Compound & Symmetry & System & Method & Surface energy per unit area [J m⁻²] \\
\hline
orthorhombic AcHf2N3 & Immm, No. 71 & (101) slab & r²SCAN & 1.45 \\
Nb3Ga2 & P4/mbm & (211) surface & r²SCAN & 2.27 \\